DFT results

Q: What does LAK on r²SCAN geometries give for an O atom (bonded to 2 In and 2 Zn; 3.11 Å from the defect) at interstitial H (charge -1; as a hydroxyl; nearest metals In at 2.5 Å, In at 2.7 Å, Zn at 2.7 Å, In at 2.7 Å and In at 2.9 Å) in low-density amorphous InGaZnO4 (5.53 g/cm³) (remark: such values missed their lab check; a learned potential made the glass; metals trap two of the electrons, and in HSE06 such forms are almost never as stable as charge +1; includes a lasting rearrangement of the glass; the sign means little, as η is near 1)?
A: The ¹⁷O quadrupole coupling constant (C_Q) is 2.12 MHz.